DFT results

formula  symmetry  system  method  result
BaCaIr2N2  P-4m2  -  v2-sregTM  density of states within about 0.4 eV of the Fermi level 0.331 states/eV per atom
Y5Bi4Se  I4/m  (100) surface, 14.5 Å film  r²SCAN+D3(BJ)-ATM+SOC  work function 3.51 eV